Calculated properties

With HSE06, we obtain for the Ti_Ta defect in Au4Ta (C2/m) (substitution level 1/6) (remark: doubtful: it includes the strain energy of another functional's geometry) a substitutional energy of -1.6 eV.
With HSE06, we obtain for the (001) surface of Mg3SSe2 (Immm) (11.4 Å film) an E_vac − E_CBM of 3.4 eV.
With PET-MAD-S 1.6 (machine-learned potential), we obtain for Au2AgCuIn (R3m) an elastic modulus C44 of 32.28 GPa, a Poisson's ratio (Voigt–Reuss–Hill average) of 0.425, a longitudinal acoustic velocity (polycrystalline average) of 3.061 km/s, an isotropic aggregate VS of 1.104 km/s and a θD from elastic constants of 143.7 K.
With rVV10, we obtain for Pd3Ti2Te8Se2 (P3m1) a mean density of states in a window of roughly ±0.4 eV centred on EF of 0.675 states/eV per atom.